DFT results

When tetragonal NbAlO4 (I-4m2) (started as Imm2) is calculated with r²SCAN (remark: without LO-TO splitting), the highest zone-center phonon frequency is 707 cm-1.
When triclinic Ag2AcBSeS3 (P1) is calculated with SevenNet-0 (machine-learned potential), the volume is 21 Å³/atom.
We ran r²SCAN+SOC on tetragonal VPbO2H (P4/mmm) (remark: not the ground state) and found that its net magnetic moment is 0.4 μB/atom.
We ran PBEsol on orthorhombic HfSc3 (Immm) and found that its volume is 23 Å³/atom.